one added water molecule (whole or as two hydroxyls) in amorphous In-Zn oxide (In:Zn = 5:1) by HSE06 (relaxed in HSE06) (remark: a learned potential made the glass; not checked against measurements, and a related check on crystals missed) -> standard deviation over sites beside voids of the energy as two hydroxyls less that as the whole molecule 0.38 eV